Relaxed structures from a DFT study of interstitial H at the Sb core of the 90° Shockley partial in GaSb (F-43m)

They can include metastable forms and reference structures, such as a clean host or a free molecule. Learned potentials proposed many of the starting structures, and made any amorphous part.

The defect in the dipole's cell (Ga288HSb288, charge +1), relaxed in r2SCAN:
577
Lattice="21.2393 -21.3152 0.0118 23.7565 21.3152 -0.032 0 0 17.3492" pbc="T T T"
Sb 22.124 -18.207 0.014
Ga 24.6 -17.309 0.011
Sb 24.491 -14.653 0.008
Sb 16.98 -14.634 0.01
Ga 19.493 -13.746 0.012
Ga 26.958 -13.721 0.001
Sb 11.883 -11.091 0.019
Sb 19.449 -11.085 0.009
Sb 26.921 -11.079 -0.001
Ga 21.959 -10.205 0.006
Sb 29.426 -7.568 -0.004
Sb 21.986 -7.546 0.007
Ga 24.494 -6.658 0.003
Ga 31.916 -6.71 0.018
Ga 9.303 -6.617 0.016
Ga 16.987 -6.645 0
Sb 31.964 -4.058 0.019
Sb 39.222 -4.119 -0.007
Sb 9.214 -3.954 0.018
Sb 24.608 -3.997 0.002
Ga 4.149 -3.1 0.018
Ga 19.655 -3.109 0
Ga 27.117 -3.103 -0.004
Sb 20.007 -0.461 0.001
Ga 1.233 0.45 0.037
Sb 22.843 3.103 -0.004
Sb 38.389 3.057 0.032
Sb 15.513 3.232 -0.002
Ga 25.362 4.015 -0.003
Ga 40.885 4.024 0
Ga 17.99 4.054 0
Sb 33.096 6.623 0.018
Sb 18.062 6.686 0.004
Sb 25.488 6.671 -0.004
Ga 35.635 7.531 -0.002
Ga 20.544 7.563 -0.004
Ga 28.004 7.56 0.006
Sb 13.124 10.179 -0.017
Sb 20.572 10.209 0.002
Sb 28.056 10.221 -0.003
Ga 15.607 11.04 0.025
Ga 23.055 11.11 -0.008
Ga 30.572 11.108 0.012
Sb 23.023 13.764 -0.009
Sb 30.554 13.775 -0.006
Ga 18.059 14.558 -0.009
Ga 25.513 14.659 -0.012
Sb 25.411 17.315 -0.018
Ga 20.413 18.176 -0.011
Sb 3.774 -0.446 0.099
Ga 8.601 0.429 0.077
Sb 15.585 13.677 0.069
Ga 34.47 -3.306 0.213
Ga 33 3.942 0.157
Ga 14.947 0.673 0.34
Sb 34.993 -0.738 0.75
Ga 12.658 0.66 1.338
Sb 37.64 -0.676 1.937
Sb 13.229 -3.859 2.002
Sb 11.876 3.151 2.022
Sb 30.626 -11.103 2.144
Ga 13.176 -6.546 2.093
Ga 15.859 -3.046 2.141
Sb 31.099 -0.502 2.124
Ga 26.269 0.46 2.095
Ga 42.523 0.47 2.149
Sb 26.623 3.108 2.15
Ga 7.032 4.053 2.12
Ga 14.284 4.145 2.131
Ga 9.417 7.586 2.095
Sb 18.406 -18.194 2.19
Ga 20.894 -17.29 2.187
Sb 20.757 -14.639 2.177
Sb 28.19 -14.624 2.152
Ga 15.668 -13.789 2.18
Ga 23.251 -13.754 2.173
Sb 15.655 -11.103 2.17
Sb 23.205 -11.1 2.17
Ga 33.125 -10.293 2.16
Ga 10.622 -10.157 2.192
Ga 18.182 -10.205 2.18
Ga 25.694 -10.205 2.171
Sb 33.114 -7.667 2.167
Sb 25.716 -7.553 2.17
Sb 10.636 -7.461 2.178
Sb 18.214 -7.533 2.186
Ga 20.743 -6.658 2.177
Ga 28.209 -6.677 2.162
Sb 5.457 -3.964 2.195
Sb 20.865 -3.996 2.183
Sb 28.301 -4.019 2.164
Ga 38.015 -3.292 2.179
Ga 30.795 -3.163 2.19
Ga 23.391 -3.096 2.168
Ga 7.965 -3.019 2.23
Sb 16.411 -0.431 2.243
Sb 23.722 -0.445 2.15
Ga 18.901 0.446 2.201
Sb 4.596 3.1 2.169
Sb 19.142 3.101 2.171
Ga 36.945 3.873 2.175
Ga 21.635 4.001 2.168
Ga 29.187 3.978 2.163
Sb 36.89 6.577 2.158
Sb 21.756 6.656 2.166
Sb 29.286 6.65 2.158
Sb 14.349 6.754 2.168
Ga 31.828 7.517 2.205
Ga 16.842 7.558 2.174
Ga 24.25 7.566 2.165
Sb 16.852 10.189 2.19
Sb 24.298 10.224 2.164
Sb 31.865 10.209 2.175
Ga 19.328 11.081 2.172
Ga 26.8 11.123 2.164
Sb 19.293 13.726 2.175
Sb 26.785 13.784 2.16
Ga 21.764 14.633 2.163
Ga 29.292 14.688 2.166
Sb 21.659 17.285 2.156
Ga 24.125 18.194 2.15
Sb 23.782 20.852 2.163
Ga 35.593 -6.841 2.286
Ga 5.086 0.458 2.25
Sb 34.291 3.007 2.315
Sb 35.574 -4.213 2.397
Sb 7.676 -0.357 2.414
Ga 33.541 0.44 2.622
Sb 12.668 -0.38 3.869
Ga 12.081 -2.974 4.225
Ga 29.864 0.447 4.242
Ga 38.661 0.445 4.212
Ga 10.672 4.104 4.22
Sb 10.655 6.732 4.249
Sb 24.485 -14.656 4.343
Sb 16.975 -14.65 4.342
Ga 19.489 -13.759 4.343
Ga 26.963 -13.768 4.336
Sb 19.451 -11.099 4.341
Sb 26.908 -11.123 4.335
Ga 29.39 -10.256 4.32
Ga 14.397 -10.154 4.328
Ga 21.96 -10.216 4.339
Sb 21.99 -7.557 4.338
Sb 29.381 -7.623 4.33
Sb 14.413 -7.462 4.301
Ga 31.881 -6.855 4.335
Ga 24.492 -6.659 4.336
Sb 31.882 -4.237 4.333
Sb 24.607 -4.003 4.331
Ga 19.621 -3.086 4.348
Ga 27.11 -3.11 4.328
Sb 27.378 -0.455 4.302
Sb 41.233 -0.468 4.251
Ga 1.254 0.46 4.331
Sb 15.431 3.098 4.275
Sb 22.859 3.104 4.33
Sb 38.324 3.091 4.322
Sb 8.206 3.226 4.323
Ga 17.915 3.983 4.332
Ga 25.38 4.011 4.32
Ga 40.849 4.007 4.309
Sb 18.03 6.636 4.341
Sb 25.507 6.674 4.324
Ga 20.516 7.53 4.332
Ga 35.626 7.516 4.334
Ga 13.126 7.596 4.335
Ga 28.026 7.571 4.322
Sb 13.117 10.218 4.341
Sb 20.557 10.181 4.335
Sb 28.083 10.242 4.323
Ga 23.039 11.094 4.333
Ga 30.604 11.153 4.332
Sb 23.01 13.749 4.332
Sb 30.619 13.84 4.325
Ga 25.499 14.645 4.325
Sb 25.388 17.299 4.321
Ga 20.415 18.196 4.32
Sb 22.136 -18.203 4.354
Ga 24.611 -17.303 4.353
Sb 11.883 -11.101 4.352
Ga 16.96 -6.607 4.352
Ga 9.388 -6.495 4.355
Sb 39.225 -4.082 4.374
Sb 17.047 -3.935 4.362
Sb 9.415 -3.786 4.358
Ga 4.116 -3.113 4.351
Sb 3.761 -0.456 4.353
Sb 19.986 -0.44 4.422
Ga 15.152 0.427 4.391
Ga 22.534 0.453 4.359
Sb 30.424 3.064 4.35
Sb 33.088 6.6 4.399
Ga 15.619 11.021 4.371
Sb 15.608 13.646 4.418
Ga 18.057 14.586 4.354
Ga 34.293 -3.299 4.549
Ga 33.041 3.906 4.475
Ga 8.79 0.66 4.689
Sb 33.8 -0.702 5.073
Ga 11.072 0.649 5.692
Sb 31.147 -0.672 6.26
Sb 37.666 -0.507 6.442
Ga 42.498 0.455 6.424
Sb 11.817 3.138 6.37
Ga 9.429 7.571 6.439
Sb 18.364 -18.205 6.515
Ga 20.863 -17.306 6.518
Sb 20.744 -14.651 6.516
Sb 28.19 -14.614 6.52
Ga 23.241 -13.768 6.514
Ga 15.71 -13.737 6.508
Sb 15.678 -11.068 6.492
Sb 23.192 -11.112 6.512
Sb 30.632 -11.107 6.486
Ga 33.117 -10.256 6.522
Ga 10.621 -10.16 6.518
Ga 18.201 -10.194 6.507
Ga 25.682 -10.222 6.502
Sb 25.698 -7.572 6.506
Sb 33.11 -7.629 6.532
Sb 10.635 -7.466 6.52
Sb 18.233 -7.533 6.502
Ga 20.757 -6.658 6.505
Ga 28.19 -6.714 6.501
Ga 13.172 -6.55 6.491
Sb 28.252 -4.07 6.503
Sb 5.431 -3.998 6.508
Sb 20.879 -4.001 6.501
Sb 13.218 -3.861 6.481
Ga 30.74 -3.274 6.48
Ga 37.965 -3.174 6.516
Ga 23.405 -3.102 6.502
Ga 7.926 -3.047 6.506
Sb 23.749 -0.454 6.514
Ga 26.253 0.479 6.491
Sb 4.6 3.114 6.511
Sb 19.115 3.09 6.504
Sb 26.604 3.123 6.497
Ga 14.301 4.001 6.461
Ga 21.622 3.988 6.492
Ga 29.149 4.014 6.481
Ga 37.043 3.996 6.523
Ga 7.046 4.067 6.52
Sb 21.749 6.647 6.499
Sb 14.327 6.65 6.483
Sb 29.272 6.676 6.497
Sb 36.954 6.662 6.496
Ga 16.812 7.519 6.512
Ga 24.248 7.551 6.491
Ga 31.806 7.557 6.528
Sb 16.842 10.16 6.537
Sb 24.295 10.209 6.496
Sb 31.856 10.236 6.508
Ga 19.323 11.053 6.505
Ga 26.797 11.104 6.491
Sb 19.301 13.698 6.505
Sb 26.773 13.764 6.49
Ga 21.763 14.641 6.498
Ga 29.277 14.661 6.486
Sb 21.66 17.3 6.493
Ga 24.131 18.207 6.489
Sb 23.804 20.869 6.465
Ga 35.596 -6.808 6.586
Ga 15.812 -3.006 6.554
Sb 7.337 -0.433 6.613
Ga 18.671 0.449 6.58
Ga 4.859 0.453 6.558
Sb 34.523 3.061 6.622
Sb 35.569 -4.175 6.658
Sb 16.069 -0.347 6.738
Ga 35.238 0.488 6.948
Sb 11.072 -0.412 8.201
Ga 30.128 0.45 8.536
Sb 14.447 -7.513 8.637
Ga 11.714 -3.003 8.551
Sb 27.545 -0.458 8.593
Sb 41.39 -0.468 8.629
Ga 38.908 0.434 8.558
Sb 30.455 3.095 8.619
Ga 10.687 4.085 8.558
Sb 10.647 6.712 8.607
Ga 13.131 7.553 8.648
Sb 22.125 -18.207 8.687
Ga 24.601 -17.308 8.685
Sb 24.492 -14.652 8.682
Sb 16.98 -14.635 8.68
Ga 19.492 -13.746 8.686
Ga 26.958 -13.72 8.676
Sb 11.882 -11.088 8.689
Sb 19.448 -11.085 8.683
Sb 26.922 -11.078 8.674
Ga 14.409 -10.188 8.664
Ga 21.959 -10.205 8.68
Ga 29.414 -10.212 8.654
Sb 29.427 -7.566 8.67
Sb 21.986 -7.546 8.681
Ga 24.494 -6.657 8.677
Ga 31.918 -6.706 8.692
Ga 9.304 -6.615 8.689
Ga 16.986 -6.645 8.674
Sb 31.966 -4.054 8.691
Sb 39.211 -4.106 8.659
Sb 9.215 -3.953 8.692
Sb 17.105 -3.985 8.668
Sb 24.61 -3.996 8.677
Ga 4.15 -3.1 8.692
Ga 19.655 -3.109 8.674
Ga 27.119 -3.101 8.668
Sb 20.006 -0.462 8.674
Ga 1.233 0.45 8.71
Ga 22.516 0.455 8.655
Sb 8.27 3.107 8.658
Sb 22.836 3.103 8.665
Sb 38.353 3.063 8.676
Sb 15.513 3.232 8.673
Ga 33.051 3.924 8.697
Ga 25.352 4.018 8.653
Ga 40.853 4.022 8.665
Ga 17.99 4.053 8.675
Sb 33.092 6.616 8.682
Sb 18.063 6.684 8.68
Sb 25.487 6.673 8.666
Ga 35.625 7.535 8.654
Ga 20.545 7.563 8.67
Ga 28.004 7.563 8.66
Sb 13.124 10.181 8.659
Sb 20.573 10.208 8.677
Sb 28.055 10.223 8.666
Ga 15.607 11.043 8.703
Ga 23.056 11.11 8.665
Ga 30.569 11.115 8.672
Sb 15.583 13.681 8.748
Sb 23.024 13.764 8.665
Sb 30.553 13.78 8.665
Ga 18.055 14.569 8.663
Ga 25.514 14.66 8.661
Sb 25.412 17.316 8.657
Ga 20.406 18.181 8.662
Sb 3.774 -0.446 8.774
Ga 8.601 0.429 8.752
Ga 34.466 -3.266 8.873
Ga 14.947 0.673 9.015
Sb 34.99 -0.683 9.377
Ga 12.659 0.661 10.013
Sb 37.63 -0.663 10.596
Sb 13.23 -3.858 10.677
Sb 11.877 3.151 10.697
Sb 18.398 -18.193 10.849
Sb 20.758 -14.639 10.85
Sb 28.191 -14.623 10.827
Ga 15.674 -13.784 10.849
Ga 23.252 -13.754 10.847
Sb 15.656 -11.099 10.843
Sb 23.205 -11.1 10.845
Sb 30.627 -11.1 10.819
Ga 33.126 -10.289 10.835
Ga 25.695 -10.204 10.846
Sb 33.114 -7.661 10.842
Sb 25.717 -7.552 10.844
Ga 28.21 -6.676 10.837
Ga 13.177 -6.545 10.767
Sb 28.301 -4.018 10.838
Ga 38.008 -3.279 10.848
Ga 23.39 -3.096 10.841
Ga 15.859 -3.045 10.816
Sb 31.102 -0.503 10.788
Sb 23.719 -0.446 10.823
Ga 26.267 0.457 10.76
Ga 42.518 0.471 10.815
Sb 4.597 3.101 10.844
Sb 19.142 3.1 10.846
Sb 26.595 3.107 10.811
Ga 36.954 3.89 10.834
Ga 21.635 4.001 10.841
Ga 29.144 3.991 10.78
Ga 7.033 4.054 10.795
Ga 14.286 4.145 10.807
Sb 36.894 6.587 10.814
Sb 21.756 6.656 10.839
Sb 29.276 6.661 10.822
Sb 14.35 6.754 10.843
Ga 31.812 7.548 10.837
Ga 9.418 7.588 10.77
Ga 16.843 7.558 10.849
Ga 24.25 7.566 10.836
Sb 24.299 10.224 10.838
Sb 31.859 10.232 10.84
Ga 19.329 11.082 10.845
Ga 26.801 11.123 10.834
Sb 19.293 13.727 10.844
Sb 26.785 13.784 10.834
Ga 21.764 14.634 10.836
Ga 29.293 14.688 10.84
Sb 21.657 17.286 10.826
Ga 24.124 18.195 10.823
Sb 23.778 20.853 10.835
Ga 20.889 -17.29 10.856
Ga 10.624 -10.153 10.861
Ga 18.183 -10.204 10.854
Sb 10.636 -7.458 10.853
Sb 18.214 -7.532 10.86
Ga 20.743 -6.658 10.852
Sb 5.457 -3.964 10.87
Sb 20.864 -3.995 10.857
Ga 30.797 -3.165 10.863
Ga 7.965 -3.019 10.905
Sb 16.411 -0.431 10.918
Ga 18.901 0.445 10.876
Ga 5.086 0.458 10.925
Sb 34.292 3 10.902
Sb 16.853 10.19 10.865
Ga 35.588 -6.817 10.957
Sb 35.562 -4.183 11.063
Sb 7.676 -0.357 11.089
Ga 33.541 0.442 11.285
Sb 12.669 -0.38 12.544
Ga 32.799 4.071 12.777
Ga 12.081 -2.974 12.9
Sb 41.237 -0.469 12.922
Ga 29.859 0.419 12.904
Ga 38.662 0.432 12.876
Ga 10.672 4.105 12.895
Sb 10.655 6.733 12.924
Sb 22.134 -18.202 13.024
Ga 24.61 -17.303 13.025
Sb 24.485 -14.655 13.017
Sb 16.978 -14.648 13.014
Ga 19.493 -13.758 13.017
Ga 26.964 -13.766 13.01
Sb 11.883 -11.095 13.026
Sb 19.452 -11.099 13.015
Sb 26.911 -11.12 13.01
Ga 29.392 -10.251 12.994
Ga 14.401 -10.152 13.002
Ga 21.961 -10.216 13.014
Sb 21.99 -7.557 13.013
Sb 29.385 -7.617 13.005
Sb 14.413 -7.46 12.976
Ga 31.886 -6.847 13.012
Ga 24.492 -6.66 13.01
Ga 16.961 -6.606 13.027
Ga 9.388 -6.495 13.031
Sb 31.889 -4.225 13.01
Sb 39.227 -4.084 13.037
Sb 24.605 -4.004 13.005
Sb 17.047 -3.935 13.037
Sb 9.415 -3.786 13.033
Ga 4.116 -3.114 13.026
Ga 19.621 -3.086 13.022
Ga 27.108 -3.114 13.002
Sb 3.759 -0.456 13.027
Sb 27.367 -0.457 12.974
Ga 1.252 0.46 13.003
Ga 22.534 0.453 13.032
Sb 15.433 3.098 12.95
Sb 22.857 3.104 13.006
Sb 30.318 3.066 12.998
Sb 38.342 3.081 12.972
Sb 8.206 3.226 12.998
Ga 17.917 3.982 13.008
Ga 25.378 4.013 12.995
Ga 40.865 4.009 12.978
Sb 18.031 6.635 13.015
Sb 25.503 6.675 12.998
Ga 20.518 7.53 13.007
Ga 35.653 7.523 12.993
Ga 13.127 7.597 13.01
Ga 28.02 7.576 12.99
Sb 13.118 10.22 13.016
Sb 20.558 10.181 13.008
Sb 28.081 10.245 12.998
Ga 15.618 11.027 13.042
Ga 23.041 11.093 13.007
Ga 30.602 11.155 13.009
Sb 23.011 13.749 13.005
Sb 30.619 13.841 13.001
Ga 18.058 14.585 13.022
Ga 25.499 14.644 13
Sb 25.388 17.299 12.994
Ga 20.417 18.194 12.991
Sb 19.986 -0.44 13.097
Ga 15.153 0.427 13.066
Sb 33.076 6.685 13.06
Sb 15.605 13.655 13.085
Ga 34.298 -3.278 13.231
Ga 8.79 0.66 13.363
Sb 33.797 -0.67 13.758
H 33.781 3.161 14.134
Ga 11.072 0.649 14.367
Sb 31.143 -0.66 14.942
Sb 11.817 3.138 15.044
Sb 37.716 -0.54 15.122
Ga 42.499 0.452 15.099
Ga 14.302 4.001 15.135
Ga 9.429 7.572 15.113
Sb 23.806 20.868 15.139
Sb 18.369 -18.208 15.188
Ga 20.868 -17.306 15.191
Sb 20.745 -14.651 15.191
Sb 28.19 -14.614 15.195
Ga 23.242 -13.767 15.189
Ga 15.721 -13.731 15.181
Sb 15.681 -11.064 15.167
Sb 23.193 -11.111 15.186
Sb 30.632 -11.106 15.16
Ga 33.118 -10.255 15.196
Ga 10.623 -10.161 15.197
Ga 18.205 -10.193 15.182
Ga 25.683 -10.221 15.176
Sb 25.699 -7.571 15.181
Sb 33.111 -7.628 15.207
Sb 10.635 -7.467 15.196
Sb 18.233 -7.532 15.177
Ga 20.758 -6.657 15.18
Ga 28.192 -6.712 15.176
Ga 13.172 -6.551 15.167
Sb 28.254 -4.066 15.179
Sb 5.43 -4 15.184
Sb 20.878 -4 15.176
Sb 13.218 -3.861 15.156
Ga 30.743 -3.268 15.157
Ga 37.985 -3.202 15.195
Ga 23.404 -3.102 15.177
Ga 7.925 -3.048 15.181
Ga 15.812 -3.006 15.229
Sb 23.746 -0.453 15.189
Ga 4.858 0.453 15.232
Ga 26.251 0.476 15.168
Sb 4.598 3.114 15.184
Sb 19.118 3.09 15.181
Sb 26.597 3.122 15.176
Ga 21.626 3.988 15.171
Ga 29.133 4.032 15.179
Ga 37.18 4.023 15.196
Ga 7.045 4.067 15.194
Sb 21.75 6.648 15.175
Sb 14.327 6.65 15.157
Sb 29.257 6.687 15.176
Sb 36.959 6.675 15.173
Ga 16.812 7.521 15.184
Ga 24.249 7.55 15.169
Ga 31.785 7.564 15.227
Sb 16.841 10.162 15.207
Sb 24.295 10.209 15.172
Sb 31.855 10.24 15.189
Ga 19.323 11.052 15.177
Ga 26.798 11.102 15.17
Sb 19.301 13.697 15.177
Sb 26.773 13.762 15.166
Ga 21.763 14.64 15.172
Ga 29.278 14.658 15.165
Sb 21.661 17.298 15.166
Ga 24.132 18.206 15.163
Ga 35.597 -6.807 15.257
Sb 35.576 -4.173 15.333
Sb 7.337 -0.434 15.287
Ga 18.672 0.449 15.256
Sb 16.07 -0.347 15.413
Sb 34.739 2.975 15.642
Ga 35.292 0.359 15.679
Sb 11.072 -0.412 16.876
Ga 11.713 -3.003 17.226
Ga 30.119 0.437 17.226
Ga 38.921 0.422 17.249
Ga 10.686 4.085 17.231
Ga 14.411 -10.189 17.342
Ga 29.412 -10.214 17.329
Sb 14.447 -7.513 17.313
Sb 17.105 -3.985 17.343
Sb 27.538 -0.46 17.272
Sb 41.402 -0.472 17.31
Ga 22.518 0.456 17.333
Sb 8.269 3.106 17.332
Sb 30.437 3.083 17.306
Sb 10.647 6.711 17.281
Ga 13.13 7.552 17.322
